First-principles data

GeCu2O4 (Fddd), biaxially strained by -1% in the (110) plane
functional: CHGNet 0.3.0 (machine-learned potential)
energy relative to the unstrained structure: 0.595 meV atom⁻¹
avg. in-plane stress (+ = tension): -0.757 GPa

zinc-blende GaAs (F-43m), +3.6% uniaxial strain along [111], other dimensions held
functional: r2SCAN meta-GGA
energy relative to the unstrained structure: 13.07 meV atom⁻¹
applied uniaxial stress (σ > 0 for tension): 5.048 GPa

RhSn2 (I4/mcm), +2% biaxial strain in the (001) plane
functional: vdW-DF-cx
remark: doubtful
energy relative to the unstrained structure: 11.07 meV atom⁻¹

Si7C (P-4m2), biaxially strained by -1.6% in the (110) plane
functional: LAK
energy relative to the unstrained structure: 6.643 meV atom⁻¹
avg. in-plane stress (+ = tension): -3.807 GPa